Computed values

loss of a C atom from CCCHCC* to the Ru(10-11) surface, leaving CCHCC* + C*; harmonic transition-state theory on RPBE//rev-vdW-DF2; log10 of the forward rate constant in s⁻¹ (200 °C) 3.4; log10 of the forward rate constant in s⁻¹ (300 °C) 5.1; log10 of the forward rate constant in s⁻¹ (400 °C) 6.3; log10 of the backward rate constant in s⁻¹ (300 °C, per site at unit coverages) -0.9